initially bare Ge(100), with buckled dimers (p(2×2)), then modified (added F: 6.3 per nm²), recoil ejection of GeF from the surface, kick along the outward normal to the group GeF as a whole, which has 3 Ge-Ge bonds to the surface and whose Ge lies 1.64 Å below the highest atom, 1.28 nm² cell at 0 K, one trajectory after a recoil of 6.209 eV; r2SCAN molecular dynamics; force pulling the GeF back (at 155.4 fs) 0.51 eV/Å; force pulling the GeF back (at 191.36 fs) 0.23 eV/Å